{"compound": "NaFeMnO4", "space_group": "Imma, #74", "system": "-1.5% uniaxial strain along [001]", "method": "DFT (PBE)", "density of states within about 0.4 eV of the Fermi level [states/eV per atom]": 0.360, "spin polarisation near the Fermi level [%]": -8.41, "largest spin moment on one atom [μB]": 3.838, "energy relative to the unstrained cell [meV/atom]": 0.536, "uniaxial stress, positive in tension [GPa]": -1.059}
{"compound": "YVAs2", "space_group": "P4/mmm, #123", "system": "+3% biaxial strain in the (001) plane", "method": "rSCAN", "density of states within about 0.4 eV of the Fermi level [states/eV per atom]": 0.597, "largest spin moment on one atom [μB]": 2.210}
{"compound": "CdCu2O3", "space_group": "P3m1, #156", "system": "-0.8% biaxial strain in the (0001) plane", "method": "DFT (PBEsol)", "density of states within about 0.4 eV of the Fermi level [states/eV per atom]": 0.777, "spin polarisation near the Fermi level [%]": -6.52, "largest spin moment on one atom [μB]": 0.143, "energy relative to the unstrained cell [meV/atom]": 0.994, "mean in-plane stress, positive in tension [GPa]": -1.330}
{"compound": "P", "space_group": "Cmce", "system": "at 2 GPa", "method": "PBE+D3(BJ)", "density of states within about 0.4 eV of the Fermi level [states/eV per atom]": 0.123}
{"compound": "Zr4Al3C6", "space_group": "P63/mmc", "system": "+3% uniaxial strain along [0001]", "method": "r2SCAN meta-GGA", "density of states within about 0.4 eV of the Fermi level [states/eV per atom]": 0.091, "energy relative to the unstrained cell [meV/atom]": 11.88, "uniaxial stress, positive in tension [GPa]": 10.19}
{"compound": "Mg14CuCoO16", "space_group": "P4/mmm, #123", "method": "DFT (PBE)", "remark": "doubtful", "density of states within about 0.4 eV of the Fermi level [states/eV per atom]": 0.200, "spin polarisation near the Fermi level [%]": -42.58}
{"compound": "Ba8Pb2AsP", "space_group": "Amm2, #38", "method": "PBEsol+D3(BJ)", "density of states within about 0.4 eV of the Fermi level [states/eV per atom]": 0.650}
{"compound": "Ti2TaMoSe8", "space_group": "Pmm2, #25", "system": "+2.4% biaxial strain in the (010) plane, other dimensions held", "method": "DFT (PBEsol)", "density of states within about 0.4 eV of the Fermi level [states/eV per atom]": 0.506}
{"compound": "TiNbSi4", "space_group": "P21/m, #11", "system": "on the lattice of TiVSi4", "method": "DFT (PBEsol)", "density of states within about 0.4 eV of the Fermi level [states/eV per atom]": 0.381}
{"compound": "Mn4Ni3Pd", "space_group": "Im-3m, #229", "method": "DFT-LDA", "density of states within about 0.4 eV of the Fermi level [states/eV per atom]": 0.886, "largest spin moment on one atom [μB]": 3.054}
{"compound": "Zr4As5P3", "space_group": "Pm", "method": "DFT (PBE)", "density of states within about 0.4 eV of the Fermi level [states/eV per atom]": 0.180}
{"compound": "Hf2Ti3NbN6", "space_group": "C2/m", "system": "+1% biaxial strain in the (001) plane", "method": "DFT (PBEsol)", "density of states within about 0.4 eV of the Fermi level [states/eV per atom]": 0.413, "energy relative to the unstrained cell [meV/atom]": 3.874, "mean in-plane stress, positive in tension [GPa]": 6.199}
{"compound": "cubic TiC", "method": "r2SCAN meta-GGA", "density of states within about 0.4 eV of the Fermi level [states/eV per atom]": 0.138}
{"compound": "MoVS4", "space_group": "P-3m1, #164", "method": "PBE+D3(BJ)", "density of states within about 0.4 eV of the Fermi level [states/eV per atom]": 0.275, "spin polarisation near the Fermi level [%]": -18.00, "largest spin moment on one atom [μB]": 0.716}
{"compound": "HfTi2N3", "space_group": "C2/m", "system": "+3% biaxial strain in the (001) plane", "method": "DFT (PBE)", "density of states within about 0.4 eV of the Fermi level [states/eV per atom]": 0.420, "energy relative to the unstrained cell [meV/atom]": 28.41, "mean in-plane stress, positive in tension [GPa]": 13.97}
{"compound": "Nb2S3Se", "space_group": "P-6m2, #187", "system": "P-6m2 order with 20% unlike pairs", "method": "PBE+D3(BJ)", "remark": "doubtful", "density of states within about 0.4 eV of the Fermi level [states/eV per atom]": 0.693}
{"compound": "WMoB4", "space_group": "P-3m1, #164", "method": "WC", "density of states within about 0.4 eV of the Fermi level [states/eV per atom]": 0.287}
{"compound": "Ag9InSnBi", "space_group": "P3m1, #156", "method": "DFT-LDA", "density of states within about 0.4 eV of the Fermi level [states/eV per atom]": 0.329}
{"compound": "Hf3TiNb2N6", "space_group": "P-3m1, #164", "system": "-0.75% biaxial strain in the (0001) plane", "method": "DFT (PBEsol)", "density of states within about 0.4 eV of the Fermi level [states/eV per atom]": 0.361, "energy relative to the unstrained cell [meV/atom]": 1.992, "mean in-plane stress, positive in tension [GPa]": -3.741}
{"compound": "WS3", "space_group": "I4/mcm, #140", "system": "at 3 GPa", "method": "GFN1-xTB (tight binding)", "density of states within about 0.4 eV of the Fermi level [states/eV per atom]": 0.279, "enthalpy relative to the P4/nmm structure [meV/atom]": -214.2}
{"compound": "Cu2SSe", "space_group": "P3m1", "system": "+1.5% uniaxial strain along [0001]", "method": "r²SCAN+D4", "density of states within about 0.4 eV of the Fermi level [states/eV per atom]": 0.342}
{"compound": "Ta3CN2", "space_group": "Amm2", "method": "DFT-LDA", "density of states within about 0.4 eV of the Fermi level [states/eV per atom]": 0.227}
{"compound": "Ge3Si5C4", "space_group": "Pm, #6", "system": "-0.8% biaxial strain in the (100) plane", "method": "r2SCAN meta-GGA", "density of states within about 0.4 eV of the Fermi level [states/eV per atom]": 0.163, "mean in-plane stress, positive in tension [GPa]": -1.796}
{"compound": "TiSn3Se8", "space_group": "R-3m, #166", "method": "WC", "density of states within about 0.4 eV of the Fermi level [states/eV per atom]": 0.452}
{"compound": "NbW3Se8", "space_group": "Pm, #6", "method": "rev-vdW-DF2", "density of states within about 0.4 eV of the Fermi level [states/eV per atom]": 0.360}
{"compound": "NbMoS4", "space_group": "P-3m1", "system": "+0.8% biaxial strain in the (0001) plane", "method": "DFT-LDA", "remark": "doubtful: the average over energy may be far from the value at the Fermi level itself, and can even change the other way", "density of states within about 0.4 eV of the Fermi level [states/eV per atom]": 0.358}
{"compound": "TiMoTe4", "space_group": "P21/m, #11", "system": "+3% biaxial strain in the (001) plane", "method": "PBE+D3(BJ)", "density of states within about 0.4 eV of the Fermi level [states/eV per atom]": 0.479, "energy relative to the unstrained cell [meV/atom]": 15.75, "mean in-plane stress, positive in tension [GPa]": 3.426}
{"compound": "PbSiCSn", "space_group": "P3m1, #156", "method": "rev-vdW-DF2", "density of states within about 0.4 eV of the Fermi level [states/eV per atom]": 0.338}
{"compound": "MgAl3B8", "space_group": "Fmmm, #69", "method": "DFT (PBEsol)", "density of states within about 0.4 eV of the Fermi level [states/eV per atom]": 0.108, "energy relative to the Pmmm order [meV/atom]": 4.198}
{"compound": "Ta5V2C6Si", "space_group": "R3m, #160", "system": "+3% biaxial strain in the (0001) plane", "method": "r2SCAN meta-GGA", "density of states within about 0.4 eV of the Fermi level [states/eV per atom]": 0.469, "mean in-plane stress, positive in tension [GPa]": 14.24}
{"compound": "InB6Sb7", "space_group": "R3m", "method": "DFT (PBE)", "density of states within about 0.4 eV of the Fermi level [states/eV per atom]": 0.197}
{"compound": "NbW3S8", "space_group": "Pmm2, #25", "method": "GFN1-xTB (tight binding)", "density of states within about 0.4 eV of the Fermi level [states/eV per atom]": 0.357}